Computed values

gaseous GeH2(NH2) (name: amidodihydridogermanium) was studied in binary-encounter-Bethe (BEB) theory on Hartree-Fock orbitals with an ωB97M-V threshold (remark: not checked against measurements), where its total electron-impact ionization cross section at 50 eV equals 6.83 Å², its total electron-impact ionization cross section at 70 eV equals 6.98 Å², its total electron-impact ionization cross section at 100 eV equals 6.59 Å², its total electron-impact ionization cross section at 200 eV equals 5.01 Å², its total electron-impact ionization cross section at 500 eV equals 2.84 Å² and its total electron-impact ionization cross section at 1000 eV equals 1.70 Å².
Within ωB97X-D3(BJ), gaseous HfCl3(OCH2CF3)⁻ (doublet, anion of: trichloro(2,2,2-trifluoroethoxo)hafnium) is found to have a max. bond angle Cl-Hf-O of 149 °.
MoOI3 adsorbed on Mo(321) was studied in RPBE//rev-vdW-DF2 (remark: the same calculation in rev-vdW-DF2 missed its lab check; a pose with a barely broken bond is lower; some starts fell apart, so it may be short-lived), where its adsorption energy E_ads (negative = bound) equals -5.24 eV and its ΔE_form (ref. Mo(s), HI(g), H2O(g), H2(g)) equals -6.20 eV.
the gas-phase dipolar dissociation e⁻ + MnBr(CO) → MnBr⁻ + CO⁺ + e⁻ was studied in B2GP-PLYP-D3(BJ)//ωB97X-D3(BJ) (remark: not checked against measurements; spin-contaminated), where its thermodynamic energy threshold E_thr at 0 K equals 12.88 eV.
Within rev-vdW-DF2, the reaction Ir(C2H4)(Cp)* → Ir(C2H4)* + (Cp)* on Ir(211) (remark: this method puts whole depositions too far uphill) is found to have a ΔrE for separately adsorbed species of -1.00 eV.
An F atom (bonded to W; accepting an H bond from O; one of 4 alike) of intact adsorbed WF6 on a-HfO2 (6.7 OH/nm²) (coverage 0.84 per nm²) was studied in r2SCAN ΔSCF on r2SCAN+rVV10 geometries (remark: not checked against measurements; one small patch, and a learned potential made the glass; partly dissociated, with a bond stretched by over 18%; a bond of the surface opens), where its F 1s core-level shift with respect to W-bound F in gaseous WF6 equals -3.74 eV, its F 1s initial-state shift vs. W-bound F in WF6(g) equals -2.65 eV and its final-state component ΔE_final of the F 1s shift from F bonded to W in WF6 gas equals -1.09 eV.
Within one-shot HSE06 on r2SCAN+rVV10 orbitals and geometries, an unsupported (010) nanosheet comprising 8 cationic layers of orthorhombic Pca21-Hf0.5Zr0.5O2 (polar axis c, Hf and Zr in alternate planes, with 2 × (O replaced by 2 F) on each face per 27 Å² cell) (remark: not checked against measurements; the k-mesh can miss a band edge) is found to have an electron affinity measured from the bulk EC to the mean of the two surface vacuum levels of 2.77 eV.
An O atom (bonded to 1 Ga and 2 Zn; to 1 In, 1 Ga and 2 Zn without the defect; 3.08 Å from the defect) at an O vacancy (charge 0; the missing O was bonded to 1 In, 1 Ga and 2 Zn; nearest metals In at 1.4 Å, Zn at 1.8 Å, Zn at 2.6 Å, Ga at 3.0 Å and Ga at 3.6 Å) in amorphous mixed oxide of indium, gallium and zinc in the atomic proportions 3:1:2 was studied in r²SCAN (remark: not checked against measurements; a learned potential made the glass; with the core hole its sign may differ), where its initial-state O 1s core-level binding energy shift relative to the O average in the defect-free film equals -0.48 eV and its O 1s binding energy shift in the initial-state approximation, relative to the same atom without the defect equals -0.26 eV.
Within HISS + one-dimensional multiphonon theory with HSE06 coupling, a gallium-on-arsenic antisite defect in CuAu-I ordered InGaAs2 (#115) (net spin 0 μB at charge 0 and 1 μB at charge -1) (remark: other routes probably dominate; depends on where the coupling is taken; such values missed their lab check badly, and real capture can be far faster) is found to have an electron trapping cross-section at 300 K, direct multiphonon mechanism, trap charge 0 before capture of 1.1e-23 cm².
Al-O bond breaking by H2O in the water-solvated AlF2(H2O)-OAl(OH)2(H2O) cluster model of Al2O3 (3 further explicit waters, in pure water, hydrolysis) was studied in ωB97M-V/SMD//B3LYP-D4 (remark: this method missed its lab check; includes the metal's uptake of water; the metal may hold too few waters; forms with a further bridge, which can be much lower, were left out), where its E_elec(RC) rel. to isolated reactants equals -105.7 kJ mol⁻¹, its Eel(TS) − ΣE_el(isolated reactants) for Al–O cleavage equals -59.3 kJ mol⁻¹ and its electronic energy of the post-reaction complex with respect to the separated reactants equals -68.8 kJ mol⁻¹.
gaseous As(NH2) (name: amidoarsenic) was studied in ωB97M-V//ωB97X-D3(BJ), where its As 4p contribution to the orbital occupied by the extra electron at the optimized anion geometry equals 96 % and its RMS radius of the excess-electron orbital in the relaxed anion equals 1.9 Å.
Within B2GP-PLYP-D3(BJ)//ωB97X-D3(BJ), the gas-phase dissociative electron attachment e⁻ + HfClBr3 → HfBr3 + Cl⁻ (remark: not checked against measurements) is found to have a thermodynamic energy threshold E_thr at 0 K of 1.75 eV.
The reaction O-[C4H12NSi]* + RuCp2 → O-Ru(C5H5)* + [C4H12NSi]C5H5 (RuCp2 = bis(cyclopentadienyl)ruthenium) at a full inhibitor layer of bis(dimethylamino)dimethylsilane (bound by SiMe2(NMe2)2 + H* → SiC4H12N* + C2H7N; 0.7 per nm²) on SiOCH model surface of methylated a-SiO2 (2.8 Si-CH3/nm², 1.4 OH/nm²) (1.45 nm² cell, gas at 10 Pa) was studied in transition-state theory on ωB97M-V//r2SCAN+rVV10 (remark: not checked against measurements; a higher saddle may lie on the way; one patch of a glass that a learned potential made; the slab may have a lower form; with estimated vibrations), where its log10[k(250 °C)/s⁻¹] for the adsorbed precursor state reacting equals -23.9.
An aluminum interstitial in α-bismuth(III) telluride was studied in DD-RSH-CAM, where its nearest-neighbour Al–Te distance, charge state +3 equals 2.58 Å and its nearest-neighbour Al–Te distance, charge state +1 equals 2.66 Å.
Within r²SCAN, Pca2₁ HfO2 with La on 3.12% and Ta on 3.12% of the cation sites (stress-free, one quasi-random Hf30LaTaO64 cell, uniform polarization reversal with the polar and spacer layers swapping roles) (remark: not checked against measurements; another path to the same state is lower) is found to have a transition-state energy for polarization switching, relative to the initial polar state of 52.8 meV per formula unit.
Within r2SCAN+rVV10//rev-vdW-DF2, the Co(acac)3 crystal (molecular crystal, space group P21/c, 4 formula units per primitive cell) (remark: the same calculation in rev-vdW-DF2 missed its lab check on differences between like compounds) is found to have a static-lattice sublimation energy of 153.5 kJ mol⁻¹ and a subl. enthalpy (298 K) of 146.8 kJ mol⁻¹.
the dissociation of [Cu(OH)(H2O)5]²⁺ into [CuO(H2O)4]⁺, H2O and H⁺ in water was studied in r2SCAN-D4/SMD//B3LYP-D4 with no outer waters and a literature proton hydration energy (remark: the same calculation in ωB97M-V/SMD missed its lab check; the method's mean absolute error on like measurements is 4.0 log units; a ligand is largely a radical, so the oxidation state is only formal), where its pKa (25 °C) equals -5.0.
Within RPBE on r2SCAN geometries, nickel diffusion by exchange with a vacancy in cubic hafnium mononitride (#225) (on N's site, paired with a vacancy of N, rich limits set by the pure elements or spontaneous vacancies, ignoring other compounds) (remark: the same calculation in r2SCAN missed its lab check; diffusion in real samples may be far faster) is found to have an Ea for diffusion, equilibrium cv, Hf-rich of 2.96 eV and an Ea for diffusion, equilibrium cv, N-rich of 3.73 eV.
Within TASK on r2SCAN geometries, 4H-SiC (P63mc) with N on 2.78% of the C sites (1.3×10²¹ cm⁻³) (periodic array of neutral dopants, site beside 4 Si (hexagonal), at the undoped r2SCAN lattice, site symmetry 3m, no spin-orbit coupling) (remark: not checked against measurements; another form is close in energy, and other methods may prefer it) is found to have an EF − E_CBM of 0.379 eV.
Within rev-vdW-DF2//r2SCAN+rVV10, the reaction HfCl4 → HfCl3* + Cl* at a full inhibitor layer of butyl(dimethylamino)dimethylsilane (bound by SiMe2(nBu)(NMe2) → SiC8H20N* + ½ H2; 2.0 per nm²), less one molecule per cell, on bare W(110) surface (1.48 nm² cell) (remark: not checked against measurements; the top may be a constrained point on the way into the layer) is found to have a ΔETS (vs. separated reactants) of -0.38 eV and a transition-state energy difference between the inhibited and uninhibited surfaces (inhibited − uninhibited, each at its best site) of 2.24 eV.
The mean line of the regular Ga atoms inside the In0.5Ga0.5As in a stack of In0.5Al0.5As/In0.5Ga0.5As(001) with the In0.5Al0.5As coherently strained to the substrate was studied in HSE06 ΔSCF (remark: one small model of the interface; the alloy is an ordered stand-in), where its solid-minus-gas difference in gallium 2p binding energy, taken from the top of the In0.5Ga0.5As valence band for the solid and from the vacuum level for GaCl3 gas equals -9.55 eV.
Within r2SCAN + Landauer transport, the asymmetric 27.8° grain boundary (2 -8 7)/(-10 4 1) (Σ13) in fluorite PtAl2 (remark: this method missed its lab check on pure metals' clean boundaries; may depend on the cell's size) is found to have an AR of 0.973 fΩ m², a mean electron reflectivity seen from the (2 -8 7) grain of 46.5 %, a mean electron reflectivity seen from the (-10 4 1) grain of 47.3 % and a Landauer–Büttiker conductance per unit area of 0.4823 ×10¹⁵ S/m².
an adatom of Au on the S face of free-standing Janus 2H-WSSe monolayer was studied in r2SCAN+rVV10, where its lowest-energy charge state for a mid-gap Fermi level equals 0.00 e.
The reaction CH3* + H* → CH4(g) (recombinative desorption) at neighbouring atoms of two dimers in one row (Ge-CH3 and Ge-H) on 2×1-reconstructed Si(001), otherwise H-terminated (2.36 nm² cell) was studied in transition-state theory on HSE06-D3(BJ)//r2SCAN+rVV10 (remark: r2SCAN+rVV10 missed its lab check on barriers; a state with two lone dangling bonds may have a lower, spin-polarized form), where its log10 of the rate coefficient in s⁻¹ for crossing the barrier from the path's starting point at 400 °C equals -5.7, its log10 of the rate coefficient in s⁻¹ for crossing the barrier from the path's starting point at 600 °C equals -1.4, its log10 of the rate coefficient in s⁻¹ for crossing the barrier from the path's starting point at 800 °C equals 1.4 and its log10 of the rate coefficient in s⁻¹ for crossing the barrier from the path's starting point at 1000 °C equals 3.3.